First-principles data

compound  space group  system  theory  result
Ti$_4$Mo$_3$  C2/m  biaxial ε$_∥$ = -3%, (100) plane  DFT-PBEsol  volume per atom 15 Å3/atom
SrCaFeN$_2$  C2/m  under uniaxial strain of -2.25% in the [100] direction  DFT-r2SCAN  calculated E$_{gap}$ 1.1 eV
CaZn$_2$O$_3$  I$\bar{4}$m2  -  HSE06@PBE  calculated E$_{gap}$ 3.2 eV
Ca$_4$Zn$_2$N$_2$BiSb  I4/mmm  -  DFT-r2SCAN  volume per atom 20 Å3/atom